Simulation summary

With r2SCAN with semicore states, we obtain for a Zn atom (bonded to 4 O at 1.95 to 2.04 Å) in amorphous ternary oxide containing indium and zinc in a mole ratio of 2 to 1 (melt-quench model no. 1, without defects) (remark: such values missed their lab check; a learned potential made the glass; the sign means little, as η is near 1) a ⁶⁷Zn NQCC (C_Q) of -15.3 MHz. Calculations on a Zn atom (bonded to 4 O; 3.75 Å from the defect) at an O vacancy holding one H (charge -1; as H on metal; the missing O was bonded to 2 In and 1 Ga; nearest metals In at 1.9 Å, Ga at 1.9 Å, In at 2.1 Å, Zn at 3.9 Å and Zn at 3.9 Å) in a-InGaZnO4 at a low density of 5.53 g/cm³ with r²SCAN (remark: such values missed their lab check; a learned potential made the glass; metals trap two of the electrons, and in HSE06 such forms are almost never as stable as charge +1) yield a ⁶⁷Zn NQCC (C_Q) of -26.3 MHz and a η (EFG) of 0.17. Calculations on a Zn atom (bonded to 4 O; to 5 O without the defect; 3.54 Å from the defect) at an O vacancy holding one H (charge -1; as H on metal; the missing O was bonded to 2 In, 1 Ga and 1 Zn; nearest metals Zn at 1.9 Å, In at 2.0 Å, In at 2.5 Å, Ga at 2.6 Å and Zn at 3.2 Å) in amorphous 2:1:2 indium-gallium-zinc oxide with r²SCAN (remark: such values missed their lab check; a learned potential made the glass; metals trap two of the electrons, and in HSE06 such forms are almost never as stable as charge +1) yield a ⁶⁷Zn NQCC (C_Q) of 26.3 MHz and a η (EFG) of 0.13. With r²SCAN, we obtain for a Zn atom (bonded to 4 O; to 5 O without the defect; 2.27 Å from the defect) at an O vacancy holding two H (charge +2; as one H on metal and a hydroxyl; the missing O was bonded to 1 In and 3 Zn; nearest metals In at 2.0 Å, Zn at 2.1 Å, Zn at 2.3 Å, Zn at 2.8 Å and Zn at 3.1 Å) in amorphous 3:1:1 indium-gallium-zinc oxide (remark: such values missed their lab check; a learned potential made the glass) a ⁶⁷Zn NQCC (C_Q) of 27.8 MHz and a η (EFG) of 0.69. Calculations on a Zn atom (bonded to 3 O; to 4 O without the defect; 2.52 Å from the defect) at an O vacancy (charge +2; the missing O was bonded to 1 Ga and 2 Zn; nearest metals Zn at 2.4 Å, Zn at 2.5 Å, Ga at 3.0 Å, Zn at 3.6 Å and Zn at 3.6 Å) in amorphous 1:1:2 indium-gallium-zinc oxide with LAK on r2SCAN geometries (remark: such values missed their lab check; a learned potential made the glass) yield a ⁶⁷Zn NQCC (C_Q) of 48.5 MHz. With r²SCAN, we obtain for a Zn atom (bonded to 4 O; 3.06 Å from the defect) at an O vacancy (charge 0; the missing O was bonded to 2 In and 1 Zn; nearest metals Zn at 1.6 Å, In at 1.9 Å, In at 2.3 Å, Zn at 2.7 Å and Zn at 3.1 Å) in amorphous ternary oxide containing indium and zinc in a mole ratio of 1 to 3 (remark: such values missed their lab check; a learned potential made the glass; it may ionize in a larger cell) a ⁶⁷Zn NQCC (C_Q) of -27.2 MHz and a η (EFG) of 0.48. Calculations on a Zn atom (bonded to 4 O at 1.90 to 2.07 Å) in amorphous In-Zn oxide (In:Zn = 1:1) (defect-free, quenched sample 4) with HSE06 on r2SCAN geometries (remark: such values missed their lab check; a learned potential made the glass) yield a ⁶⁷Zn NQCC (C_Q) of 16.8 MHz. Calculations on a Zn atom (bonded to 4 O at 1.86 to 2.32 Å) in amorphous 5:1:3 indium-gallium-zinc oxide (melt-quench model no. 1, without defects) with r²SCAN (remark: such values missed their lab check; a learned potential made the glass; the sign means little, as η is near 1) yield a ⁶⁷Zn NQCC (C_Q) of 42.4 MHz and a η (EFG) of 0.98. With LAK on r2SCAN geometries, we obtain for a Zn atom (with a share of the trapped electrons; neighbours O at 1.95, 1.97 and 1.99 Å; nearest metal Zn at 2.63 Å; 2.49 Å from the defect) at interstitial H (charge -1; as a hydroxyl; nearest metals Zn at 2.4 Å, Zn at 2.5 Å, Zn at 2.5 Å, Zn at 2.6 Å and Zn at 2.7 Å) in amorphous ternary oxide containing indium and zinc in a mole ratio of 1 to 5 (remark: such values missed their lab check; a learned potential made the glass; metals trap two of the electrons, and in HSE06 such forms are almost never as stable as charge +1; includes a lasting rearrangement of the glass; the sign means little, as η is near 1) a ⁶⁷Zn NQCC (C_Q) of 7.8 MHz and a η (EFG) of 0.89. Calculations on a Zn atom (bonded to 4 O; 3.29 Å from the defect) at interstitial H (charge +1; as a hydroxyl; nearest metals Zn at 2.5 Å, Zn at 2.6 Å, In at 2.7 Å, In at 3.0 Å and Zn at 3.3 Å) in amorphous 5:1:6 indium-gallium-zinc oxide with LAK on r2SCAN geometries (remark: such values missed their lab check; a learned potential made the glass; the sign means little, as η is near 1) yield a ⁶⁷Zn NQCC (C_Q) of -26.7 MHz. Calculations on a Zn atom (bonded to 4 O; 3.37 Å from the defect) at an O vacancy (charge +2; the missing O was bonded to 1 In and 3 Zn; nearest metals Zn at 2.2 Å, In at 2.4 Å, Zn at 2.8 Å, Ga at 3.0 Å and Zn at 3.0 Å) in amorphous 1:3:6 indium-gallium-zinc oxide with r²SCAN (remark: such values missed their lab check; a learned potential made the glass) yield a ⁶⁷Zn NQCC (C_Q) of -14.9 MHz and a η (EFG) of 0.59. Calculations on a Zn atom (bonded to 5 O; 3.81 Å from the defect) at an O vacancy holding two H (charge 0; as two H on metals; the missing O was bonded to 1 Ga and 2 Zn; nearest metals Zn at 1.8 Å, Zn at 1.9 Å, Ga at 2.4 Å, Zn at 3.3 Å and Ga at 3.3 Å) in amorphous 1:1:4 indium-gallium-zinc oxide with r²SCAN (remark: such values missed their lab check; a learned potential made the glass; the sign means little, as η is near 1) yield a ⁶⁷Zn NQCC (C_Q) of -16.1 MHz and a η (EFG) of 0.99. Calculations on a Zn atom (neighbours O at 1.89, 1.93 and 2.08 Å; H at 1.72 Å; nearest metal In at 2.93 Å; 1.72 Å from the defect) at an O vacancy holding two H (charge +2; as one H on metal and a hydroxyl; the missing O was bonded to 3 In and 1 Zn; nearest metals Zn at 1.8 Å, In at 2.1 Å, In at 2.4 Å, In at 2.4 Å and Ga at 3.8 Å) in amorphous 2:1:1 indium-gallium-zinc oxide with r²SCAN (remark: such values missed their lab check; a learned potential made the glass) yield a ⁶⁷Zn NQCC (C_Q) of -27.6 MHz and a η (EFG) of 0.59. With r²SCAN, we obtain for a Zn atom (with a share of the trapped electrons; neighbours O at 1.95 and 2.09 Å; nearest metal Ga at 2.49 Å; 1.45 Å from the defect) at an O vacancy (charge 0; the missing O was bonded to 1 Ga and 2 Zn; nearest metals Zn at 1.4 Å, Ga at 1.5 Å, Zn at 2.2 Å, Ga at 3.2 Å and Ga at 3.5 Å) in amorphous ternary oxide containing gallium and zinc in a mole ratio of 1 to 2 (remark: such values missed their lab check; a learned potential made the glass) a ⁶⁷Zn NQCC (C_Q) of 37.7 MHz and a η (EFG) of 0.62. With r²SCAN, we obtain for a Zn atom (bonded to 4 O at 1.87 to 2.08 Å) in amorphous ternary oxide containing gallium and zinc in a mole ratio of 2 to 1 (melt-quench model no. 2, without defects) (remark: such values missed their lab check; a learned potential made the glass) a ⁶⁷Zn NQCC (C_Q) of 25.5 MHz and a η (EFG) of 0.22. Calculations on a Zn atom (bonded to 5 O at 2.04 to 2.46 Å) in amorphous ternary oxide containing indium and zinc in a mole ratio of 5 to 1 (melt-quench model no. 2, without defects) with HSE06 on r2SCAN geometries (remark: such values missed their lab check; a learned potential made the glass) yield a ⁶⁷Zn NQCC (C_Q) of 19.6 MHz. Calculations on a Zn atom (bonded to 4 O; 2.73 Å from the defect) at interstitial H (charge +1; as a hydroxyl; nearest metals Ga at 2.4 Å, In at 2.6 Å, In at 2.6 Å, Zn at 2.7 Å and In at 2.8 Å) in amorphous 3:1:2 indium-gallium-zinc oxide with LAK on r2SCAN geometries (remark: such values missed their lab check; a learned potential made the glass) yield a ⁶⁷Zn NQCC (C_Q) of 21.3 MHz. With r²SCAN, we obtain for a Zn atom (bonded to 4 O; to 5 O without the defect; 3.36 Å from the defect) at interstitial H (charge -1; as H on metal; nearest metals Ga at 1.6 Å, Ga at 2.4 Å, Ga at 2.7 Å, Ga at 2.8 Å and Zn at 3.4 Å) in amorphous 1:2:1 indium-gallium-zinc oxide (remark: such values missed their lab check; a learned potential made the glass; usually not the lowest form at this charge) a ⁶⁷Zn NQCC (C_Q) of -27.6 MHz and a η (EFG) of 0.57. With HSE06 on r2SCAN geometries, we obtain for a Zn atom (bonded to 4 O; 3.73 Å from the defect) at an O vacancy (charge 0; the missing O was bonded to 2 In and 2 Zn; nearest metals In at 1.5 Å, Zn at 1.9 Å, In at 2.6 Å, Zn at 3.0 Å and Zn at 3.0 Å) in amorphous ternary oxide containing indium and zinc in a mole ratio of 1 to 2 (remark: such values missed their lab check; a learned potential made the glass) a ⁶⁷Zn NQCC (C_Q) of 17.9 MHz. With r2SCAN with semicore states, we obtain for a Zn atom (bonded to 4 O at 1.92 to 2.07 Å) in amorphous 4:2:3 indium-gallium-zinc oxide (melt-quench model no. 5, without defects) (remark: such values missed their lab check; a learned potential made the glass) a ⁶⁷Zn NQCC (C_Q) of -25.1 MHz. With r2SCAN with semicore states, we obtain for a Zn atom (bonded to 4 O at 1.96 to 2.10 Å) in amorphous In-Ga-Zn oxide (In:Ga:Zn = 4:1:1) (defect-free, quenched sample 2) (remark: such values missed their lab check; a learned potential made the glass) a ⁶⁷Zn NQCC (C_Q) of 49.4 MHz. With HSE06 on r2SCAN geometries, we obtain for a Zn atom (bonded to 4 O at 1.91 to 2.02 Å) in amorphous 1:3:2 indium-gallium-zinc oxide (melt-quench model no. 4, without defects) (remark: such values missed their lab check; a learned potential made the glass) a ⁶⁷Zn NQCC (C_Q) of -22.7 MHz.